compound; case; theory; remark; result
amorphous Si₃N₄ surface with 4.3 NH₂ nm⁻² and 4.3 NH nm⁻²; reaction Si(NCO)4 → SiC4N4O4* (in which the surface's Si-N bond parts), 1.16 nm² of surface per supercell; r2SCAN+rVV10; "this method missed its lab check on barriers; its edge-sharing tetrahedra may be unusually reactive; one patch of a glass that a learned potential made; the reference surface relaxed to a lower form; the slab has a lower form; the surface rearranged as it relaxed"; transition-state energy (relative to the separated reactants) -0.13 eV
(2×2) oxygen-covered Ru(0001) surface (¼ ML in threefold hcp sites); "reaction [C4H9S]* + MoO2Cl2 → Cl* + [C4H9S]MoO2Cl at a full inhibitor layer of butanethiol (bound by BuSH → C4H9S* + ½ H2; 5.7 per nm²), less one molecule per cell,, cell footprint 1.76 nm², gas pressure set to 10 Pa"; transition-state theory on rev-vdW-DF2//r2SCAN+rVV10; "not checked against measurements; from a constrained structure, not a true saddle; the reference layer relaxed to a lower form; the top may be a constrained point on the way into the layer; with estimated vibrations"; "log10 of the net rate per site in s⁻¹, ignoring competing reactions (250 °C) -5.3; log10 of the net rate per site in s⁻¹, ignoring competing reactions (400 °C) -3.0; log10 of the net rate per site in s⁻¹, ignoring competing reactions (550 °C) -2.0"
clean TiN(100) surface; inhibitor layer of p-toluidine (bound by toluidine → C7H8N* + ½ H2), 1.78 nm² of surface per supercell; optB88-vdW//r2SCAN+rVV10; r2SCAN+rVV10 missed its lab check on layers' densities and losses; reaction energy per added molecule (from 0 to 0.6 per nm²) -1.31 eV
methylated amorphous SiO2 (a model of SiOCH), with 2.8 Si-CH3 and 1.4 OH per nm²; "bis(N,N'-diisopropylacetamidinato)manganese adsorbed on a full inhibitor layer of (dimethylamino)trimethylsilane (bound by SiMe3(NMe2) + H* → SiC3H9* + C2H7N; 0.7 per nm²), 1.45 nm² cell, gas at 10 Pa"; transition-state theory on HSE06-D3(BJ)//r2SCAN+rVV10; "not checked against measurements; one patch of a glass that a learned potential made; the slab may have a lower form; with estimated vibrations"; log10 of the equilibrium fractional coverage by the intact molecule, ignoring reactions (250 °C) -6.2
bare CoSi2(111), ending in a Si-Co-Si trilayer versus amorphous Si3N4 with 4.3 NH2 and 4.3 NH per nm²; initial uptake of MoF6 with no inhibitor, precursor at 10 Pa; transition-state theory on optB88-vdW//r2SCAN+rVV10 (no better than guessing on published processes); "r2SCAN+rVV10 missed its lab check on sticking probabilities; first steps on ideal surfaces, not a film's selectivity; one patch of a glass that a learned potential made; the limits are for a further step that takes 1 s or no time; the slab has a lower form; this approach missed its lab check on selectivity; uptake on CoSi2(111) may be too high"; "lower limit of log10 of the uptake rate on CoSi2(111) over that on Si3N4 (550 °C) -0.9; upper limit of log10 of the uptake rate on CoSi2(111) over that on Si3N4 (550 °C) 2.4"
amorphous HfO₂ with 6.7 OH per 100 Å² of surface; "reaction O-H* + ZrCp(NMe2)3 → O-Zr(C5H5)(NMe2)2* + HNMe2 (ZrCp(NMe2)3 = (cyclopentadienyl)tris(dimethylamido)zirconium) at a full inhibitor layer of aniline (bound by aniline + OH* → C6H6N* + H2O; 4.2 per nm²), cell footprint 1.19 nm², gas pressure set to 10 Pa"; transition-state theory on r2SCAN+rVV10; "not checked against measurements; a surface atom is drawn up, over an unknown barrier; from a constrained structure, not a true saddle; one patch of a glass that a learned potential made; with estimated vibrations"; "Arrhenius activation energy of the reaction from the adsorbed state (250 °C) 2.11 eV; log10 of the prefactor of the reaction from the adsorbed state in s⁻¹ (250 °C) 9.7; log10 of the rate constant of the reaction from the adsorbed state in s⁻¹ (250 °C) -10.6; log10 of the reverse rate constant in s⁻¹ (250 °C) 10.5; log10 of the reaction probability per collision (250 °C) -23.5"
2×1 reconstruction of the Si₀.₅Ge₀.₅ (100) surface terminated with one hydrogen per dimerized atom; reaction Si-H* + HfCp(NMe2)3 → Si-Hf(C5H5)(NMe2)2* + HNMe2 (HfCp(NMe2)3 = (cyclopentadienyl)tris(dimethylamido)hafnium), cell footprint 1.22 nm², gas pressure set to 10 Pa; transition-state theory on r2SCAN+rVV10; "this method missed its lab check on sticking probabilities; one random arrangement of the alloy; with estimated vibrations"; "log10 of the net rate per site in s⁻¹, ignoring competing reactions (150 °C) -2.0; log10 of the net rate per site in s⁻¹, ignoring competing reactions (250 °C) -2.1; log10 of the net rate per site in s⁻¹, ignoring competing reactions (350 °C) -2.1; log10 of the net rate per site in s⁻¹, ignoring competing reactions (450 °C) -2.1"
clean copper (111) surface; "reaction C2H2N3* + H2O → triazole + OH* at a full inhibitor layer of 1,2,4-triazole (bound by triazole → C2H2N3* + ½ H2; 5.4 per nm²), cell footprint 1.48 nm², gas pressure set to 10 Pa"; transition-state theory on r2SCAN+rVV10; "this method missed its lab check on layers' densities and losses; an upper limit; from a constrained structure, not a true saddle; includes a rearrangement of the surface; other bonds change too; the loss may only thin the layer; with estimated vibrations"; "log10 of the net rate per site in s⁻¹, ignoring competing reactions (150 °C) -0.9; log10 of the net rate per site in s⁻¹, ignoring competing reactions (250 °C) 0.4; log10 of the net rate per site in s⁻¹, ignoring competing reactions (350 °C) 1.4; log10 of the net rate per site in s⁻¹, ignoring competing reactions (450 °C) 2.0"
bare Mo(110); "reaction Ru(tmm)(CO)3 → Ru(tmm)(CO)3* (between the inhibitors; Ru(tmm)(CO)3 = tricarbonyl(trimethylenemethane)ruthenium) at a full inhibitor layer of ethanol (bound by EtOH → C2H5O* + ½ H2; 5.9 per nm²), less one molecule per cell,, 1.54 nm² cell, gas at 10 Pa"; transition-state theory on r2SCAN+rVV10; "not checked against measurements; a lower path may exist; from a constrained structure, not a true saddle; the inhibitors move aside, over an unknown barrier; the reference layer relaxed to a lower form; the top may be a constrained point on the way into the layer; with estimated vibrations"; "log10 of the net rate per site in s⁻¹, ignoring competing reactions (150 °C) -11.8; log10 of the net rate per site in s⁻¹, ignoring competing reactions (250 °C) -10.0; log10 of the net rate per site in s⁻¹, ignoring competing reactions (350 °C) -8.8"
clean tungsten (110) surface; "reaction SiH2I2 → SiH2I* + I* at a full inhibitor layer of aniline (bound by aniline → C6H6N* + ½ H2; 2.7 per nm²), less one molecule per cell,, 1.48 nm² of surface per supercell"; optB88-vdW//r2SCAN+rVV10; "not checked against measurements; its electronic state is in doubt"; reaction energy (from the separated reactants to the adsorbed products) -4.00 eV
clean distorted cubic-phase TaN(100); acetylacetone (enol) adsorbed, cell footprint 1.54 nm², gas pressure set to 10 Pa; transition-state theory on optB88-vdW//r2SCAN+rVV10; "not checked against measurements; a structure isn't fully relaxed; its electronic state is in doubt; the ideal slab's distortion is peculiar to this cell"; log10 of the equilibrium fractional coverage by the intact molecule, ignoring reactions (250 °C) 0.0
clean TiC(100) surface; reaction Ru(dmbd)(CO)3 → Ru(dmbd)(CO)2* + CO* (Ru(dmbd)(CO)3 = tricarbonyl(2,3-dimethylbutadiene)ruthenium), cell footprint 1.21 nm², gas pressure set to 10 Pa; transition-state theory on optB88-vdW//r2SCAN+rVV10; "r2SCAN+rVV10 missed its lab check on sticking probabilities; the product can fall back, so it assumes a further step that takes 1 s"; "log10 of the net rate per site in s⁻¹, ignoring competing reactions (150 °C) 3.2; log10 of the net rate per site in s⁻¹, ignoring competing reactions (250 °C) 3.0; log10 of the net rate per site in s⁻¹, ignoring competing reactions (350 °C) 0.2; log10 of the net rate per site in s⁻¹, ignoring competing reactions (450 °C) -1.9"
bare C54-TiSi2(001); "MoO2Cl2 adsorbed on a full inhibitor layer of aniline (bound by aniline → C6H6N* + H*; 4.5 per nm²), less one molecule per cell,, 1.57 nm² cell"; transition-state theory on r2SCAN+rVV10; "not checked against measurements; a ligand has nearly transferred in the adsorbed state; the slab has a lower form; with estimated vibrations"; "Arrhenius activation energy of molecular desorption (400 °C) 2.49 eV; log10 of the rate constant of molecular desorption in s⁻¹ (250 °C) -4.7; log10 of the rate constant of molecular desorption in s⁻¹ (400 °C) 0.6; log10 of the rate constant of molecular desorption in s⁻¹ (550 °C) 4.0"
bare Pt(111); "reaction [C4H10O3P]* + Ru(tmm)(CO)3 → [C4H10O3P]Ru(tmm)(CO)2* + CO (Ru(tmm)(CO)3 = tricarbonyl(trimethylenemethane)ruthenium) at a full inhibitor layer of butylphosphonic acid (bound by BuPO3H2 → PC4H10O3* + ½ H2; 4.8 per nm²), less one molecule per cell,, 1.67 nm² cell, gas at 10 Pa"; transition-state theory on optB88-vdW//r2SCAN+rVV10; "not checked against measurements; from a constrained structure, not a true saddle; the reference layer relaxed to a lower form; with estimated vibrations"; log10 of the rate constant of the reaction from the adsorbed state in s⁻¹ (250 °C) -5.6
wurtzite CoO(0001) with 5.7 bridging OH per nm² (a model of cobalt's native oxide), carrying the product of MoO2Cl2 → MoO2Cl* + Cl*; reaction MoO2Cl* + H2 → MoHO2* + HCl, 1.40 nm² of surface per supercell; r2SCAN+rVV10; -; length of the new Mo-H bond in the product 1.72 Å
amorphous MoO3 with 4.1 OH per nm² (a model of molybdenum's native oxide), carrying the product of O-H* + Ru(tmm)(CO)3 → O-Ru(CO)3(tmm·H)*; reaction Ru(CO)3(tmm·H)* + H2 → Ru(CO)2(tmm·H)(H2)* + CO, cell footprint 1.46 nm², gas pressure set to 10 Pa; transition-state theory on HSE06-D3(BJ)//r2SCAN+rVV10; "not checked against measurements; one patch of a glass that a learned potential made; with estimated vibrations"; "Arrhenius activation energy of desorption of the gaseous product (250 °C) 0.27 eV; log10 of the rate constant of desorption of the gaseous product in s⁻¹ (250 °C) 11.1"
amorphous WO3 with 4.1 OH per nm² (a model of tungsten's native oxide); reaction Mo(MeCp)(CO)2(NO) → Mo(CO)2(NO)* + MeCp* (Mo(MeCp)(CO)2(NO) = dicarbonyl(methylcyclopentadienyl)(nitrosyl)molybdenum), 1.46 nm² cell, gas at 10 Pa; transition-state theory on optB88-vdW//r2SCAN+rVV10; "r2SCAN+rVV10 missed its lab check on sticking probabilities; from a constrained structure, not a true saddle; one patch of a glass that a learned potential made; the product can fall back, so it assumes a further step that takes 1 s; with estimated vibrations"; "log10 of the net rate per site in s⁻¹, ignoring competing reactions (150 °C) -14.3; log10 of the net rate per site in s⁻¹, ignoring competing reactions (250 °C) -14.3; log10 of the net rate per site in s⁻¹, ignoring competing reactions (350 °C) -14.3; log10 of the net rate per site in s⁻¹, ignoring competing reactions (450 °C) -14.3"
clean cobalt (0001) surface; "H2O adsorbed on a full inhibitor layer of butylphosphonic acid (bound by BuPO3H2 → PC4H10O3* + ½ H2; 5.4 per nm²), 1.47 nm² of surface per supercell"; r2SCAN+rVV10; -; "change in the cell's dipole moment on adsorption (positive if its positive end points outward) 0.14 e Å; change in work function on adsorption -0.17 eV; zero-point correction to the adsorption energy 0.12 eV; harmonic entropy of adsorption (250 °C, 1 bar) -167 J/(mol K)"
W-terminated WC(0001), bare; "reaction HfCp(NMe2)3 → C11H22HfN3* + H* (by C-H scission; HfCp(NMe2)3 = (cyclopentadienyl)tris(dimethylamido)hafnium), 0.88 nm² of surface per supercell"; optB88-vdW//r2SCAN+rVV10; not checked against measurements; reaction energy (from the separated reactants to the adsorbed products) -4.42 eV
clean iridium (111) surface; "MoO2Cl2 adsorbed on a full inhibitor layer of aniline (bound by aniline → aniline*; 1.3 per nm²), 1.59 nm² of surface per supercell"; transition-state theory on r2SCAN+rVV10; "not checked against measurements; with estimated vibrations"; "Arrhenius activation energy of molecular desorption (400 °C) 2.78 eV; log10 of the prefactor of molecular desorption in s⁻¹ (400 °C) 17.9; log10 of the rate constant of molecular desorption in s⁻¹ (250 °C) -8.9; log10 of the rate constant of molecular desorption in s⁻¹ (400 °C) -2.9; log10 of the rate constant of molecular desorption in s⁻¹ (550 °C) 0.9"
Ge(100)-2×1:H, with a single H on every dimer atom; SiCl4 adsorbed, 1.28 nm² of surface per supercell; ωB97M-V//r2SCAN+rVV10; not checked against measurements; molecular adsorption energy (negative if bound) -0.44 eV
Cu2O(100) with 5.6 bridging OH per nm² (a model of copper's native oxide), carrying the product of O-H* + Mo(NtBu)2(NMe2)2 → O-Mo(NtBu)2(NMe2)* + HNMe2; reaction Mo(NtBu)2(NMe2)* + H2 → MoH(NtBu)2* + HNMe2, 1.43 nm² of surface per supercell; rev-vdW-DF2//r2SCAN+rVV10; not checked against measurements; "reaction energy (from the separated reactants to the adsorbed products) 0.06 eV; reaction energy (from the separated reactants to the separated products) 0.88 eV; desorption energy of the gaseous product 0.82 eV"
(0001) facet of hexagonal La₂O₃ bearing 10.0 hydroxyl (OH) groups per square nanometer; RuO4 adsorbed, cell footprint 1.20 nm², gas pressure set to 10 Pa; transition-state theory on optB88-vdW//r2SCAN+rVV10; "not checked against measurements; an electron probably moves on adsorption; its electronic state is in doubt; the slab has a lower form; the surface has many forms, and lower ones may exist"; log10 of the equilibrium fractional coverage by the intact molecule, ignoring reactions (250 °C) -3.6
amorphous Al2O3 with 7.2 OH per nm²; "reaction O-[C4H11Si]* + MoO2Cl2 → O-MoOCl2(O[C4H11Si])* at a full inhibitor layer of butylsilane (bound by SiH3(nBu) + H* → SiC4H11* + H2; 2.7 per nm²), 1.11 nm² cell"; HSE06-D3(BJ)//r2SCAN+rVV10; "not checked against measurements; one patch of a glass that a learned potential made; the slab has a lower form"; reaction energy (from the separated reactants to the adsorbed products) -1.21 eV
hydroxylated monoclinic ZrO2(-111), with 4.5 bridging OH per nm², carrying the product of O-H* + Ru(EtCp)(NC4H4) → O-Ru(EtCp)* + pyrrole; H2 adsorbed, 1.33 nm² of surface per supercell; r2SCAN+rVV10; "not checked against measurements; the precursor's own reaction is doubtful"; molecular adsorption energy (negative if bound) -0.20 eV